[r2SCAN meta-GGA] EuP5O14 in P2_1/c: E_f = -2.44 eV per atom